PdCuMg4Ge2 (#187) by WC => density of states within about 0.2 eV of the Fermi level 0.345 states/eV per atom
RhFe4Cr (#216), +1.5% (001) biaxial strain by GGA-PBEsol (remark: doubtful) => volume 12 Å³ per atom
CoCa2O3 (#71), in the Ca2MnO3 lattice by GGA-PBEsol => mean distance to the nearest neighbour 2.240 Å, mean distance from the Co site to its 6 nearest neighbours 2.244 Å
Ag2NiSn (P4/nmm) by PET-OMat-S (machine-learned potential) => elastic constant C44 35.81 GPa, Poisson's ratio (Hill average) 0.407, longitudinal speed of sound in a polycrystal 3.459 km/s, transverse speed of sound in a polycrystal 1.370 km/s, elastic Debye temperature 179.4 K
Sr2Cu2Cr2TeS5 (Pm), on the lattice of Ba2Cu2Cr2TeS5 by r²SCAN => shear modulus (Hill average) 25.73 GPa, Young's modulus (Hill average) 64.55 GPa, largest spin moment on one atom 3.084 μB, Poisson's ratio (Hill average) 0.255, longitudinal speed of sound in a polycrystal 4.246 km/s, transverse speed of sound in a polycrystal 2.437 km/s
AlNi2Ba2 (#71), in the Ca2Ni2Al lattice by GGA-PBEsol => calculated band gap 0.0 eV
V2FeTeSe5 (#8), in the FeV2TeS5 lattice by rVV10 => magnetic moment 0.2 μB per atom
Sr4Au3Sb (I4/mmm), +2% biaxial strain in the (001) plane, other dimensions held by rev-vdW-DF2 => density of states within about 0.2 eV of the Fermi level 0.564 states/eV per atom